Simulation summary

Al–vacancy complex (vacancy on an adjacent fourfold site) in 3 nm of HfO2 atop 1.6 nm of SiO2; r²SCAN (Freysoldt); threshold drift as log₁₀(ΔVTH/1 mV) -0.381; log₁₀ of the gate current density Jg in A/cm² -3.53; log10 RTS noise [µV] 2.86